Computed values

DFT-r2SCAN gives the V_Te defect at the 30° Shockley partial with Cd core in CdTe (F-43m) (Burgers vector 1/6⟨112⟩, line along ⟨110⟩, glide plane (111), core structure: glide set, unreconstructed, one defect per 18.5 Å of line) a distance of the lowest-energy site from the dislocation core centre, charge state 0 of 2.7 angstrom and an excess Voronoi volume, in the undecorated dislocation core, of the lowest-energy site for defect charge 0 of -1.3 %.